Calculated properties

Task: estimate the PET-MAD (a learned potential) result for a (10-13) GB in Ru modeled in a cell enlarged by a factor of 2 with S substituting for Ru at both the large- and small-Voronoi-volume sites.
Answer: ΔE_seg per defect -0.0191 eV and GB expansion eGB 0.772 angstrom

Q: What does BEEF-vdW (Quantum ESPRESSO) give for oxygen on a monolayer of Pt on Ir(111)?
A: The adsorption energy of oxygen at a coverage of 1/4 ML is -0.612 eV, the adsorption-induced work-function shift ΔΦ at θ = 1/4 ML is 0.58 eV and the O–surface stretching frequency at 1/4 ML is 443 cm-1.